Calculated properties

We ran DFT-r2SCAN on HfMg [#59] and found that its calculated bandgap energy is 0.00 eV.